Si(100)-(2×1) surface with one OH and one H per dimer and all OH groups aligned on one side of the row, reaction O-[C3H9Si]* + MoO2Cl2 → O-MoOCl2(O[C3H9Si])* at a full inhibitor layer of (dimethylamino)trimethylsilane (bound by SiMe3(NMe2) + H* → SiC3H9* + C2H7N; 3.4 per nm²), 1.18 nm² periodic slab model by r²SCAN+rVV10 -> shorter of the two reacting Si-O distances at the TS 1.69 Å, longer of the two Si-O distances involved in the reaction at the transition state 2.93 Å, reacting Mo···O separation at the transition state 2.98 Å
amorphous WO3 with 4.1 OH/nm² (model of the native oxide on W), reaction O-[C4H13NSi]* + MoO2Cl2 → O-MoOCl2(O[C4H13NSi])* at a full inhibitor layer of bis(dimethylamino)dimethylsilane (bound by SiMe2(NMe2)2 + 2 H* → SiC4H13N* + C2H7N; 2.0 per nm²), less one molecule per cell,, 1.46 nm² periodic slab model by r²SCAN+rVV10 (remark: one patch of a glass that a learned potential made) -> shorter of the two reacting Si-O distances at the TS 1.71 Å, longer of the two Si-O distances involved in the reaction at the transition state 2.20 Å, reacting Mo···O separation at the transition state 3.41 Å
amorphous SiO2 with 4.1×10¹⁴ OH/cm², reaction O-[C3H9Si]* + Ir(acac)3 → O-Ir(acac)2* + [C3H9Si]acac (Ir(acac)3 = tris(acetylacetonato)iridium) at a full inhibitor layer of (dimethylamino)trimethylsilane (bound by SiMe3(NMe2) + H* → SiC3H9* + C2H7N; 2.8 per nm²), less one molecule per cell,, 1.45 nm² periodic slab model by r²SCAN+rVV10 (remark: one patch of a glass that a learned potential made; the slab has a lower form) -> shorter of the two reacting Si-O distances at the TS 1.94 Å, longer of the two Si-O distances involved in the reaction at the transition state 2.12 Å, shortest reacting Ir–O bond distance in the transition-state structure, of 3 2.04 Å, longest reacting Ir–O bond distance in the transition-state structure, of 3 3.82 Å
amorphous Al2O3 with 7.2×10¹⁴ OH/cm², reaction O-[C6H15Si]* + MoO2Cl2 → O-MoOCl2(O[C6H15Si])* at a full inhibitor layer of butyl(dimethylamino)dimethylsilane (bound by SiMe2(nBu)(NMe2) + H* → SiC6H15* + C2H7N; 2.7 per nm²), less one molecule per cell,, 1.11 nm² periodic slab model by r²SCAN+rVV10 (remark: an unconfirmed saddle; one patch of a glass that a learned potential made; the reference layer relaxed to a lower form; the slab has a lower form) -> shorter of the two reacting Si-O distances at the TS 1.91 Å, longer of the two Si-O distances involved in the reaction at the transition state 2.13 Å, reacting Mo···O separation at the transition state 2.04 Å
β-Si3N4(0001) with mixed OH/NH termination (6.0 and 6.0 groups per nm², respectively), reaction O-[C4H12NSi]* + MoO2Cl2 → O-MoOCl2(O[C4H12NSi])* at a full inhibitor layer of bis(dimethylamino)dimethylsilane (bound by SiMe2(NMe2)2 + H* → SiC4H12N* + C2H7N; 2.0 per nm²), less one molecule per cell,, 1.50 nm² periodic slab model by r²SCAN+rVV10 (remark: the slab has a lower form) -> shorter of the two reacting Si-O distances at the TS 1.87 Å, longer of the two Si-O distances involved in the reaction at the transition state 2.20 Å, reacting Mo···O separation at the transition state 2.20 Å
a-Si2N2O with NH2, OH and NH surface densities of 1.7, 3.4 and 3.4 nm⁻², reaction O-[C3H9Si]* + MoO2Cl2 → O-MoOCl2(O[C3H9Si])* at a full inhibitor layer of (dimethylamino)trimethylsilane (bound by SiMe3(NMe2) + H* → SiC3H9* + C2H7N; 2.5 per nm²), 1.18 nm² periodic slab model by r²SCAN+rVV10 (remark: one patch of a glass that a learned potential made; the slab has a lower form) -> shorter of the two reacting Si-O distances at the TS 1.87 Å, longer of the two Si-O distances involved in the reaction at the transition state 2.12 Å, reacting Mo···O separation at the transition state 2.12 Å
amorphous TiO2 with 4.1×10¹⁴ OH/cm², reaction O-[C3H9Si]* + MoO2Cl2 → O-MoOCl2(O[C3H9Si])* at a full inhibitor layer of (dimethylamino)trimethylsilane (bound by SiMe3(NMe2) + H* → SiC3H9* + C2H7N; 3.4 per nm²), 1.46 nm² periodic slab model by r²SCAN+rVV10 (remark: one patch of a glass that a learned potential made) -> shorter of the two reacting Si-O distances at the TS 1.86 Å, longer of the two Si-O distances involved in the reaction at the transition state 2.05 Å, reacting Mo···O separation at the transition state 2.10 Å